We ran r2SCAN+rVV10 on the etch step *RuOCl + *Cl → RuOCl2(g) (the Ru is an adatom, and takes Cl from the terrace) on Cl-covered Ru(10-10) (1.1 Cl atoms per nm² on the terrace) (0.92 nm² cell) (remark: r2SCAN+rVV10's magnetism here may be an artefact) and found that its ΔE<sub>ZPE</sub> for the activation barrier is -0.01 eV.

We ran r2SCAN+rVV10 on HfO<sub>2</sub> (orthorhombic, Pca21, polar) with 1.56% of the anions replaced by S (stress-free, Hf32O63S cell, single domain, axis 1 the long one and 3 along the polarization as counted from fluorite) (remark: not checked against measurements) and found that its piezoelectric stress constant e33 is -1.49 C/m², its piezoelectric stress constant e31 is -1.54 C/m², its piezoelectric stress constant e32 is -1.47 C/m², its piezoelectric stress constant e15 is -0.23 C/m² and its piezoelectric stress constant e24 is 0.66 C/m².

We ran DFT (r2SCAN) on a Si vacancy with 3 N in place of 3 C beside it near the interface of nitrided SiO2 on the polar faces of 4H-SiC (3.2 Å into the 4H-SiC from interface 1, the Si face, (0001), of 4H-SiC against nitrided SiO2) (remark: one site in one model; the defect moves or rebonds away from this site; its rebonding leaves an atom further out short of a bond; not checked against measurements) and found that its passivation reaction energy (negative if exothermic) exchanging atoms with N2 molecules and graphite (Fermi level at mid-gap of 4H-SiC) is -9.50 eV.

When B+Lu co-substituted rocksalt AlN (cation-site fractions: 4.17% B, 4.17% Lu) (stress-free, one quasi-random Al44B2Lu2N48 cell) is calculated with r2SCAN+rVV10 (remark: this method missed its lab check), the ΔE vs. wurtzite (B4) is 339.5 meV per formula unit.

We ran r2SCAN+rVV10 on a reorganized amorphous InGaZnO<sub>4</sub> surface with OH termination after HCl adsorption to a coverage of 5.2 nm⁻² (1.16 nm² cell) (remark: a rebuilt layer, which a real surface needn't reach; from a provisional projection; one patch of a glass that a learned potential made) and found that its mean ICOHP for Cl-Zn pairs where the added Cl binds to 1 Zn is -2.36 eV and its mean ICOBI per Cl–Zn bond, added Cl with 1 Zn neighbours is 0.35.

We ran DFT (r2SCAN) on the (V<sub>O</sub>–Mg<sub>In</sub>) defect complex in bixbyite In<sub>2</sub>O<sub>3</sub> (on the In site with 6 O neighbours at a mean 2.19 Å, net spin 1 μB at charge +2 and 0 μB at charge +1, in a metastable form at charge +1) (remark: one charge would lose its carrier to a band; depends on the cell's size; such energies were too low in their lab check) and found that its vertical luminescence energy for conduction-band electron capture, initial defect charge +2 is 1.59 eV.

When the gas-phase dissociative electron attachment e⁻ + BMe2(acac) → BMe(acac)⁻ + CH3 (acac: acetylacetonato) is calculated with r2SCAN-D4//ωB97X-D3(BJ) (remark: not checked against measurements), the thermodynamic threshold (T = 0 K) is 2.21 eV.

When gaseous MoO2(NMe2) (name: (dimethylamido)dioxomolybdenum) is calculated with G0W0@ωB97X-D3(BJ)//ωB97X-D3(BJ) (remark: not checked against measurements), the electron binding energy of occupied level 13, numbered downward from the highest with degenerate levels taken together is 16.6 eV, the electron binding energy of occupied level 14, numbered downward from the highest with degenerate levels taken together is 16.9 eV, the electron binding energy of occupied level 15, numbered downward from the highest with degenerate levels taken together is 21.1 eV, the electron binding energy of occupied level 16, numbered downward from the highest with degenerate levels taken together is 23.9 eV, the electron binding energy of occupied level 17, numbered downward from the highest with degenerate levels taken together is 27.0 eV and the electron binding energy of occupied level 18, numbered downward from the highest with degenerate levels taken together is 27.7 eV.

We ran RPBE on Pt_3 adsorbed on the (2×1) O/Mo(110) surface with 0.50 ML O in triply coordinated sites (lowest form found, including any reaction with the surface) (remark: the same calculation in r2SCAN+rVV10 missed its lab check; may include a change of the surface itself; it reacts with the surface, and a lower structure may well be missing) and found that its energy released per atom when isolated adatoms aggregate into the cluster (positive if exothermic) is 0.29 eV.

When a surface Zn atom (bonded to 2 F and 3 O; 1.3 Å below the adsorbate-free surface's top heavy atom) beside reacted XeF2 (split into FXe (on O) and F (on Zn)) on fluorinated wurtzite ZnO(10-10) with 11.9 F per nm² (coverage 0.75 per nm²) is calculated with PBEsol ΔSCF on r2SCAN+rVV10 geometries (remark: its lab check passed, but had no case like this; the surface is metastable, as it has a lower form; other products may be lower), the zinc 2p3/2 core-electron binding energy shift (ΔCEBE) from the same level in the substrate is 0.43 eV.

We ran HSE06-D3(BJ)//r2SCAN+rVV10 on the reaction Sn(acnac)* + 3 F* → Sn vacancy + SnF3(acnac)(g) (acnac = 4-iminopent-2-en-2-olate) at a top Sn atom (originally bonded to 6 F) on SnF4(001) (1.65 nm² cell) (remark: not checked against measurements) and found that its etch product desorption energy is 4.11 eV.

We ran r2SCAN+rVV10//rev-vdW-DF2 on *MoF<sub>5</sub> + *SiCl<sub>3</sub> → *MoF<sub>4</sub> + *SiCl<sub>3</sub>F on Si-terminated Mo<sub>5</sub>Si<sub>3</sub>(110) (remark: the same calculation in rev-vdW-DF2 missed its lab check; a much lower path may exist; further bonds break past the saddle) and found that its barrier height from the separately adsorbed reactants is 1.63 eV.

When the band of the wag of NH2 bonded to Hf and Si (the 2nd highest in wavenumber of 3 such; one mode per cell) at the reacting site before the step N-H* + N-HfCl3* → (N)2HfCl2* + HCl (earlier: HfCl4 binds at N-H and loses Cl as HCl) on β-Si3N4(0001) with 6.0 NH2 and 6.0 NH per nm² (1.5 nm² cell) is calculated with DFT (PBEsol) (remark: such values missed their lab check in r2SCAN+rVV10), the harmonic frequency ω is 881 cm^-1.

We ran DFT (r2SCAN) on O interstitial in amorphous In-Ga-O (In:Ga = 1:5) (charge -2, as an oxide ion, with O bonded to Ga at 1.93 Å, Ga at 1.95 Å, Ga at 2.01 Å, In at 2.09 Å) (remark: a learned potential made the glass) and found that its highest harmonic vibrational frequency of the defect atoms (host fixed) is 633 cm^-1 and its Bader partial charge on that oxygen is -1.33 e.

We ran r2SCAN+rVV10//rev-vdW-DF2 on the surface reaction Al(CH<sub>3</sub>CH(CH<sub>2</sub>)CH<sub>3</sub>)(CH<sub>2</sub>CHCH<sub>2</sub>)(ads) → Al(CH<sub>2</sub>CHCH<sub>2</sub>)(ads) + CH<sub>3</sub>CH(CH<sub>2</sub>)CH<sub>3</sub>(ads) on the Al termination of Ni<sub>2</sub>Al<sub>3</sub>(10-11) (remark: this method puts whole depositions too far uphill) and found that its energy of reaction with all species adsorbed separately is -0.12 eV.

We ran r2SCAN on HSE06 geometries on the (V<sub>Ga</sub>–In<sub>Ga</sub>) defect complex in β-Ga<sub>2</sub>O<sub>3</sub> (charge -1, spin 1, on the Ga site with 4 O at a mean 1.84 Å and the Ga site with 6 O at a mean 2.00 Å, about Cs symmetry, nucleus: Ga with 6 O at 1.97 to 2.00 Å, part of the defect, 3.78 Å from the atom with the most spin) and found that its nuclear quadrupole coupling constant (NQCC) of gallium-69 is 10.5 MHz and its ∫(ρ↑ − ρ↓) dV over the atom's Voronoi cell is -0.001 electrons.

We ran DLPNO-CCSD(T)/CBS//B3LYP-D4 plus ωB97M-V/SMD solvation with no outer waters on the ligand exchange [Pt(OH)<sub>4</sub>(H<sub>2</sub>O)<sub>2</sub>] + C<sub>2</sub>H<sub>5</sub>NO<sub>2</sub> → [Pt(C<sub>2</sub>H<sub>4</sub>NO<sub>2</sub>)(OH)<sub>3</sub>(H<sub>2</sub>O)] + 2 H<sub>2</sub>O in water (ligand, in any protonation state: glycinate) (remark: not checked against measurements, and ωB97M-V/SMD's mean absolute error on binding constants is 9.3 log units) and found that its log10(K<sub>eq</sub>) at T = 25 °C is 18.4.

We ran HSE06-D3(BJ)//r2SCAN+rVV10 with a ωB97M-V cluster correction on the etch step (*O)2SiF2 + HCl(g) + NH3(g) → (*O)SiClF2 + *OH + NH3(g) (HCl breaking the Si-O back bond, with NH3 as the proton's relay; once the site has reacted with 1 HF) on amorphous SiO2 with 4.1 OH per nm² (at the Si that starts bonded to F at 1.57, F at 1.58, O at 1.60 and O at 1.61 Å, whose 1.61 Å bond breaks, 1.45 nm² cell) (remark: r2SCAN+rVV10 missed its lab check on barriers; a higher saddle may lie on the way; one patch of a glass that a learned potential made; one site of one small amorphous model; the product is barely a minimum; the saddle covers only a later part of the step; the saddle covers only part of the step; the surface is metastable, as it has a lower form) and found that its reverse barrier from the adsorbed products is 0.02 eV.

When the cleavage of the Si–N bond of the silicon nitride cluster model Si(NH<sub>2</sub>)<sub>2</sub>(OH)-NHSiH<sub>3</sub> by H<sub>3</sub>PO<sub>4</sub> in aqueous solution (4 further explicit waters, etchant at 1 mol/L, associative path) is calculated with LC-ωPBE-D3(BJ)/SMD//B3LYP-D4 (remark: this method missed its lab check; the change with temperature is unreliable; probably overstates the barrier, as another protonated group would leave first; ωB97M-V's Si-N barriers are far below those from measured etch rates), the log10 of the Eyring rate constant per bond (s⁻¹) at 80 °C and 1 M etchant is 8.2 and the log10 of the Eyring rate constant per bond (s⁻¹) at 160 °C and 1 M etchant is 8.8.

We ran PBEsol ΔSCF on r2SCAN+rVV10 geometries on a surface O atom (bonded to H and Al, and to Hf of the adsorbate; donating an H bond to O; 0.6 Å below the adsorbate-free surface's top heavy atom) beside intact adsorbed Hf(MeCp)2Me(OMe) on amorphous Al<sub>2</sub>O<sub>3</sub> bearing 7.2 OH groups per square nanometer (coverage 0.45 per nm²) (remark: its lab check passed, but had no case like this; one small patch, and a learned potential made the glass; the surface is metastable, as it has a lower form; a bond of the surface opens) and found that its O 1s BE (vs. E<sub>vac</sub> of the adsorbate-free surface, one-point calibration to experiment) is 536.40 eV and its oxygen 1s core-electron binding energy shift (ΔCEBE) from the same level in the substrate is 0.36 eV.

We ran DFT (PBEsol) on a single Al adatom at an Zn-substituted B-type step of Al(111), with every second edge atom replaced by Zn (remark: the adatom is metastable, as it's lower once it enters or rearranges the surface; the added element's arrangement is assumed) and found that its energy change on moving from the terrace to the foot of the step is -0.662 eV.

When CH<sub>3</sub>NC(CH<sub>3</sub>)O* → CH<sub>3</sub>C(O)NCH<sub>2</sub>* + H* on Cu(111) is calculated with r2SCAN+rVV10//rev-vdW-DF2 (remark: not checked against measurements), the energy of reaction with all species adsorbed separately is 0.58 eV.

When an In atom (bonded to 5 O; 3.20 Å from the defect) at interstitial H (charge -1; as a hydroxyl; nearest metals Ga at 2.3 Å, Ga at 2.6 Å, Zn at 2.6 Å, Ga at 2.7 Å and In at 2.9 Å) in amorphous In-Ga-Zn oxide (In:Ga:Zn = 3:2:1) is calculated with DFT (r2SCAN) (remark: such values missed their lab check, which had only other elements; a learned potential made the glass; it may ionize in a larger cell; metals trap two of the electrons, and in HSE06 such forms are almost never as stable as charge +1), the quadrupole coupling constant C_Q of ¹¹⁵In is 129 MHz and the asymmetry parameter η of the electric field gradient tensor is 0.66.

We ran DFT (r2SCAN) on the Sb recoil in GaSb (F-43m, #216) (bonded to 4 Ga, 144-atom cell at 0 K, kicked along [-0.2 -1 -0.57], 29° from pointing at a bonded neighbour, on a line that passes 1.3 Å from the Ga atom 2.3 Å ahead, one trajectory after a recoil of 14.3 eV) (remark: not checked against measurements) and found that its excess potential energy ΔE<sub>pot</sub> over the pristine lattice at the trajectory's highest-energy snapshot is 11.59 eV.